First-principles data

LAK with a full core hole on r2SCAN geometries run on amorphous InGaZnO4, random O atom, defect-free (remark: such values missed their lab check; a learned potential made the glass) finished: onset of the O K-edge absorption (where the cross-section reaches 0.25 Mb, with 1 eV broadening, calibrated to ZnO's measured peak, mean over the 3 sites where it's bonded to 2 In and 2 Zn) = 531.72 eV, onset of the O K-edge absorption (where the cross-section reaches 0.25 Mb, with 1 eV broadening, calibrated to ZnO's measured peak, mean over the 3 sites where it's bonded to 3 In and 1 Ga) = 532.16 eV, onset of the O K-edge absorption (where the cross-section reaches 0.25 Mb, with 1 eV broadening, calibrated to ZnO's measured peak, mean over the 5 sites where it's bonded to 3 In and 1 Zn) = 531.72 eV, onset of the O K-edge absorption (where the cross-section reaches 0.25 Mb, with 1 eV broadening, calibrated to ZnO's measured peak, mean over the 5 sites where it's bonded to 1 In and 2 Ga) = 532.32 eV, onset of the O K-edge absorption (where the cross-section reaches 0.25 Mb, with 1 eV broadening, calibrated to ZnO's measured peak, mean over the 3 sites where it's bonded to 1 In, 2 Ga and 1 Zn) = 532.69 eV, onset of the O K-edge absorption (where the cross-section reaches 0.25 Mb, with 1 eV broadening, calibrated to ZnO's measured peak, mean over the 11 sites where it's bonded to 1 In, 1 Ga and 1 Zn) = 531.80 eV
r2SCAN with a full core hole run on amorphous In2O3, O atom (neighbours In at 2.10 Å (which has 6 O), In at 2.11 Å (6 O), In at 2.13 Å (6 O)), defect-free, quenched sample 1, 1 eV broadening, energy scale calibrated to ZnO's measured peak (remark: such values missed their lab check; a learned potential made the glass) finished: onset of the O K-edge absorption (where the cross-section reaches 0.25 Mb) = 531.32 eV, centroid of the O K-edge absorption (over 528 to 548 eV) = 538.31 eV, peak energy of the O K-edge absorption (1st of 3 peaks) = 532.9 eV, peak energy of the O K-edge absorption (2nd of 3 peaks) = 536.8 eV, peak energy of the O K-edge absorption (3rd of 3 peaks) = 540.0 eV
LAK with a full core hole on r2SCAN geometries run on amorphous Ga2O3, O atom (neighbours Ga at 1.83 Å (which has 4 O), Ga at 1.87 Å (4 O), Ga at 1.92 Å (5 O)), defect-free quenched configuration #2, spectral broadening 1 eV, measured ZnO peak used as the energy calibration standard (remark: such values missed their lab check; a learned potential made the glass) finished: onset of the O K-edge absorption (where the cross-section reaches 0.25 Mb) = 532.97 eV, centroid of the O K-edge absorption (over 528 to 548 eV) = 539.21 eV, peak energy of the O K-edge absorption (1st of 3 peaks) = 534.9 eV, peak energy of the O K-edge absorption (2nd of 3 peaks) = 539.2 eV, peak energy of the O K-edge absorption (3rd of 3 peaks) = 541.4 eV
LAK with a full core hole on r2SCAN geometries run on In-Zn-O in the amorphous phase (In:Zn at. ratio 1:3), O atom (of a hydroxyl; neighbours Zn at 2.03 Å (which has 4 O), Zn at 2.04 Å (4 O), Zn at 2.09 Å (4 O); H at 1.003 Å; 1.0 Å from the defect) at interstitial H (charge +1; as a hydroxyl; nearest metals Zn at 2.3 Å, Zn at 2.4 Å, Zn at 2.4 Å, Zn at 2.6 Å and Zn at 2.6 Å), 1 eV broadening, energies calibrated against the measured ZnO peak (remark: such values missed their lab check; a learned potential made the glass) finished: onset of the O K-edge absorption (where the cross-section reaches 0.25 Mb) = 533.75 eV, centroid of the O K-edge absorption (over 528 to 548 eV) = 539.51 eV, peak energy of the O K-edge absorption (the only peak) = 539.1 eV
LAK with a full core hole on r2SCAN geometries run on amorphous In-Ga-Zn oxide (In:Ga:Zn = 1:3:6), O atom (neighbours Zn at 1.82 Å (which has 4 O), Zn at 1.89 Å (4 O), Zn at 1.91 Å (4 O); 2.63 Å from the defect) at an O vacancy (charge +2; the missing O was bonded to 1 Ga and 2 Zn; nearest metals Zn at 1.9 Å, Ga at 2.4 Å, Zn at 2.5 Å, Ga at 2.8 Å and Zn at 3.6 Å), 1 eV broadening, energy scale calibrated to ZnO's measured peak (remark: such values missed their lab check; a learned potential made the glass) finished: onset of the O K-edge absorption (where the cross-section reaches 0.25 Mb) = 531.07 eV, centroid of the O K-edge absorption (over 528 to 548 eV) = 538.97 eV, peak energy of the O K-edge absorption (1st of 5 peaks) = 534.1 eV, peak energy of the O K-edge absorption (2nd of 5 peaks) = 536.3 eV, peak energy of the O K-edge absorption (3rd of 5 peaks) = 538.1 eV, peak energy of the O K-edge absorption (4th of 5 peaks) = 540.6 eV
r2SCAN with half a core hole run on amorphous In-Ga-Zn oxide (In:Ga:Zn = 5:1:3), O atom (neighbours Zn at 1.99 Å (which has 4 O), In at 2.13 Å (6 O), In at 2.21 Å (5 O), In at 2.31 Å (6 O)), defect-free, quenched sample 2, 1 eV broadening, energy scale calibrated to ZnO's measured peak (remark: such values missed their lab check; a learned potential made the glass) finished: onset of the O K-edge absorption (where the cross-section reaches 0.25 Mb) = 531.15 eV, centroid of the O K-edge absorption (over 528 to 548 eV) = 538.44 eV, peak energy of the O K-edge absorption (1st of 2 peaks) = 533.6 eV, peak energy of the O K-edge absorption (2nd of 2 peaks) = 538.1 eV
r2SCAN with a full core hole run on amorphous In-Ga oxide (In:Ga = 1:1), O atom (neighbours Ga at 1.89 Å (which has 4 O), Ga at 1.91 Å (4 O), In at 2.40 Å (5 O)), defect-free, quenched sample 1, rearranged to a lower form, 1 eV broadening, energy scale calibrated to ZnO's measured peak (remark: such values missed their lab check; a learned potential made the glass) finished: onset of the O K-edge absorption (where the cross-section reaches 0.25 Mb) = 532.16 eV, centroid of the O K-edge absorption (over 528 to 548 eV) = 538.46 eV, peak energy of the O K-edge absorption (1st of 3 peaks) = 533.8 eV, peak energy of the O K-edge absorption (2nd of 3 peaks) = 536.9 eV, peak energy of the O K-edge absorption (3rd of 3 peaks) = 539.2 eV
LAK with a full core hole on r2SCAN geometries run on amorphous indium gallium zinc oxide with an atomic ratio of In:Ga:Zn = 10:1:1, O atom (neighbours Zn at 1.99 Å (which has 4 O), In at 2.17 Å (5 O), In at 2.28 Å (6 O), In at 2.38 Å (6 O); 2.6 Å from the defect) at an O vacancy (charge +2; the missing O was bonded to 3 In; nearest metals In at 2.4 Å, In at 2.6 Å, In at 2.9 Å, In at 2.9 Å and Zn at 3.2 Å), 1 eV broadening, energies calibrated against the measured ZnO peak (remark: such values missed their lab check; a learned potential made the glass) finished: onset of the O K-edge absorption (where the cross-section reaches 0.25 Mb) = 531.10 eV, centroid of the O K-edge absorption (over 528 to 548 eV) = 537.71 eV, peak energy of the O K-edge absorption (1st of 2 peaks) = 532.6 eV, peak energy of the O K-edge absorption (2nd of 2 peaks) = 538.9 eV
LAK with a full core hole on r2SCAN geometries run on amorphous indium gallium zinc oxide with an atomic ratio of In:Ga:Zn = 2:1:1, O atom (neighbours Ga at 1.87 Å (which has 5 O), In at 2.21 Å (6 O), In at 2.24 Å (6 O), Zn at 2.26 Å (4 O)), defect-free quenched configuration #3, spectral broadening 1 eV, measured ZnO peak used as the energy calibration standard (remark: such values missed their lab check; a learned potential made the glass) finished: onset of the O K-edge absorption (where the cross-section reaches 0.25 Mb) = 531.89 eV, centroid of the O K-edge absorption (over 528 to 548 eV) = 538.58 eV, peak energy of the O K-edge absorption (1st of 3 peaks) = 533.8 eV, peak energy of the O K-edge absorption (2nd of 3 peaks) = 539.7 eV, peak energy of the O K-edge absorption (3rd of 3 peaks) = 542.7 eV
r2SCAN with a full core hole run on amorphous indium gallium zinc oxide with an atomic ratio of In:Ga:Zn = 1:2:1, O atom (neighbours Ga at 1.80 Å (which has 4 O), In at 2.14 Å (6 O), In at 2.15 Å (5 O)), defect-free quenched configuration #1, spectral broadening 1 eV, measured ZnO peak used as the energy calibration standard (remark: such values missed their lab check; a learned potential made the glass) finished: onset of the O K-edge absorption (where the cross-section reaches 0.25 Mb) = 531.94 eV, centroid of the O K-edge absorption (over 528 to 548 eV) = 538.16 eV, peak energy of the O K-edge absorption (1st of 2 peaks) = 535.2 eV, peak energy of the O K-edge absorption (2nd of 2 peaks) = 539.8 eV
r2SCAN with a full core hole run on amorphous indium gallium zinc oxide with an atomic ratio of In:Ga:Zn = 3:1:2, O atom (neighbours Zn at 1.89 Å (which has 4 O), In at 2.06 Å (5 O), In at 2.14 Å (5 O), In at 2.52 Å (6 O); 3.4 Å from the defect) at an O vacancy (charge 0; the missing O was bonded to 2 In, 1 Ga and 1 Zn; nearest metals In at 1.5 Å, In at 1.7 Å, Ga at 2.3 Å, Zn at 2.9 Å and Ga at 3.4 Å), 1 eV broadening, energies calibrated against the measured ZnO peak (remark: such values missed their lab check; a learned potential made the glass; includes a lasting rearrangement of the glass) finished: onset of the O K-edge absorption (where the cross-section reaches 0.25 Mb) = 531.48 eV, centroid of the O K-edge absorption (over 528 to 548 eV) = 538.62 eV, peak energy of the O K-edge absorption (1st of 4 peaks) = 533.8 eV, peak energy of the O K-edge absorption (2nd of 4 peaks) = 537.7 eV, peak energy of the O K-edge absorption (3rd of 4 peaks) = 540.6 eV, peak energy of the O K-edge absorption (4th of 4 peaks) = 547.2 eV
r2SCAN with a full core hole run on amorphous indium gallium zinc oxide with an atomic ratio of In:Ga:Zn = 2:1:2, O atom (neighbours Zn at 2.01 Å (which has 4 O), Zn at 2.03 Å (4 O), In at 2.14 Å (5 O), In at 2.31 Å (4 O); 2.43 Å from the defect) at an O vacancy (charge 0; the missing O was bonded to 3 In and 1 Ga; nearest metals Ga at 1.6 Å, In at 1.9 Å, In at 2.4 Å, In at 2.4 Å and Ga at 3.5 Å), 1 eV broadening, energies calibrated against the measured ZnO peak (remark: such values missed their lab check; a learned potential made the glass) finished: onset of the O K-edge absorption (where the cross-section reaches 0.25 Mb) = 531.35 eV, centroid of the O K-edge absorption (over 528 to 548 eV) = 538.36 eV, peak energy of the O K-edge absorption (1st of 5 peaks) = 532.6 eV, peak energy of the O K-edge absorption (2nd of 5 peaks) = 534.7 eV, peak energy of the O K-edge absorption (3rd of 5 peaks) = 537.0 eV, peak energy of the O K-edge absorption (4th of 5 peaks) = 540.8 eV
r2SCAN with half a core hole run on amorphous indium gallium zinc oxide with an atomic ratio of In:Ga:Zn = 5:1:6, O atom (neighbours Ga at 1.84 Å (which has 4 O), In at 2.21 Å (6 O), In at 2.36 Å (5 O)), defect-free quenched configuration #3, spectral broadening 1 eV, measured ZnO peak used as the energy calibration standard (remark: such values missed their lab check; a learned potential made the glass) finished: onset of the O K-edge absorption (where the cross-section reaches 0.25 Mb) = 531.40 eV, centroid of the O K-edge absorption (over 528 to 548 eV) = 538.19 eV, peak energy of the O K-edge absorption (1st of 3 peaks) = 533.2 eV, peak energy of the O K-edge absorption (2nd of 3 peaks) = 536.8 eV, peak energy of the O K-edge absorption (3rd of 3 peaks) = 540.0 eV
r2SCAN with half a core hole run on amorphous indium gallium zinc oxide with an atomic ratio of In:Ga:Zn = 2:2:1, O atom (neighbours Ga at 1.88 Å (which has 5 O), In at 2.09 Å (5 O), In at 2.23 Å (6 O)), defect-free quenched configuration #1, spectral broadening 1 eV, measured ZnO peak used as the energy calibration standard (remark: such values missed their lab check; a learned potential made the glass) finished: onset of the O K-edge absorption (where the cross-section reaches 0.25 Mb) = 531.47 eV, centroid of the O K-edge absorption (over 528 to 548 eV) = 538.71 eV, peak energy of the O K-edge absorption (1st of 2 peaks) = 534.0 eV, peak energy of the O K-edge absorption (2nd of 2 peaks) = 536.1 eV
r2SCAN with a full core hole run on In-Zn-O in the amorphous phase (In:Zn at. ratio 1:1), O atom (neighbours Zn at 1.92 Å (which has 4 O), Zn at 1.92 Å (4 O), In at 2.24 Å (5 O), In at 2.44 Å (6 O)), defect-free quenched configuration #2, spectral broadening 1 eV, measured ZnO peak used as the energy calibration standard (remark: such values missed their lab check; a learned potential made the glass) finished: onset of the O K-edge absorption (where the cross-section reaches 0.25 Mb) = 531.72 eV, centroid of the O K-edge absorption (over 528 to 548 eV) = 538.37 eV, peak energy of the O K-edge absorption (1st of 3 peaks) = 533.6 eV, peak energy of the O K-edge absorption (2nd of 3 peaks) = 535.6 eV, peak energy of the O K-edge absorption (3rd of 3 peaks) = 545.1 eV
LAK with a full core hole on r2SCAN geometries run on In-Ga-O in the amorphous phase (In:Ga at. ratio 3:1), O atom (neighbours Ga at 1.94 Å (which has 6 O), In at 2.06 Å (6 O), In at 2.12 Å (6 O)), defect-free quenched configuration #4, spectral broadening 1 eV, measured ZnO peak used as the energy calibration standard (remark: such values missed their lab check; a learned potential made the glass) finished: onset of the O K-edge absorption (where the cross-section reaches 0.25 Mb) = 531.48 eV, centroid of the O K-edge absorption (over 528 to 548 eV) = 538.56 eV, peak energy of the O K-edge absorption (1st of 4 peaks) = 533.6 eV, peak energy of the O K-edge absorption (2nd of 4 peaks) = 535.4 eV, peak energy of the O K-edge absorption (3rd of 4 peaks) = 537.6 eV, peak energy of the O K-edge absorption (4th of 4 peaks) = 540.4 eV
LAK with a full core hole on r2SCAN geometries run on amorphous In-Ga-Zn oxide (In:Ga:Zn = 1:3:2), O atom (neighbours Ga at 1.88 Å (which has 4 O), Ga at 1.93 Å (5 O), Zn at 1.93 Å (4 O)), defect-free, quenched sample 1, 1 eV broadening, energy scale calibrated to ZnO's measured peak (remark: such values missed their lab check; a learned potential made the glass) finished: onset of the O K-edge absorption (where the cross-section reaches 0.25 Mb) = 532.69 eV, centroid of the O K-edge absorption (over 528 to 548 eV) = 538.66 eV, peak energy of the O K-edge absorption (the only peak) = 534.4 eV
r2SCAN with half a core hole run on amorphous indium gallium zinc oxide with an atomic ratio of In:Ga:Zn = 1:1:2, O atom (neighbours Ga at 1.91 Å (which has 4 O), Zn at 1.98 Å (4 O), Zn at 2.11 Å (4 O), In at 2.45 Å (6 O), Zn at 2.45 Å (4 O)), defect-free melt-quenched model 3, after rearrangement to a lower-energy configuration, 1 eV broadening, energies calibrated against the measured peak of ZnO (remark: such values missed their lab check; a learned potential made the glass) finished: onset of the O K-edge absorption (where the cross-section reaches 0.25 Mb) = 532.17 eV, centroid of the O K-edge absorption (over 528 to 548 eV) = 538.45 eV, peak energy of the O K-edge absorption (1st of 4 peaks) = 534.8 eV, peak energy of the O K-edge absorption (2nd of 4 peaks) = 536.2 eV, peak energy of the O K-edge absorption (3rd of 4 peaks) = 538.1 eV, peak energy of the O K-edge absorption (4th of 4 peaks) = 546.5 eV
r2SCAN with half a core hole run on amorphous indium gallium zinc oxide with an atomic ratio of In:Ga:Zn = 3:1:1, O atom (neighbours Ga at 1.83 Å (which has 4 O), Ga at 2.06 Å (5 O), In at 2.07 Å (5 O)), defect-free quenched configuration #3, spectral broadening 1 eV, measured ZnO peak used as the energy calibration standard (remark: such values missed their lab check; a learned potential made the glass) finished: onset of the O K-edge absorption (where the cross-section reaches 0.25 Mb) = 531.52 eV, centroid of the O K-edge absorption (over 528 to 548 eV) = 538.95 eV, peak energy of the O K-edge absorption (1st of 3 peaks) = 535.0 eV, peak energy of the O K-edge absorption (2nd of 3 peaks) = 540.1 eV, peak energy of the O K-edge absorption (3rd of 3 peaks) = 544.0 eV
r2SCAN with half a core hole run on amorphous In-Ga-Zn oxide (In:Ga:Zn = 4:2:3), O atom (neighbours Zn at 1.87 Å (which has 4 O), Zn at 1.99 Å (4 O), In at 2.03 Å (4 O)), defect-free, quenched sample 3, 1 eV broadening, energy scale calibrated to ZnO's measured peak (remark: such values missed their lab check; a learned potential made the glass) finished: onset of the O K-edge absorption (where the cross-section reaches 0.25 Mb) = 530.94 eV, centroid of the O K-edge absorption (over 528 to 548 eV) = 538.73 eV, peak energy of the O K-edge absorption (1st of 3 peaks) = 534.8 eV, peak energy of the O K-edge absorption (2nd of 3 peaks) = 538.1 eV, peak energy of the O K-edge absorption (3rd of 3 peaks) = 545.5 eV